- NH/NiAl(110), clean surface, adsorbed without dissociation, 1.08/nm²: RPBE d_min(N_ads-Al_surf) 1.91 Å
- pyridine (C5H5N) on the clean (111) surface of aluminum, adsorbed without dissociation, 0.91/nm²: r²SCAN+rVV10 d_min(N_ads-Al_surf) 2.08 Å, largest C-N bond length change upon adsorption 0.012 Å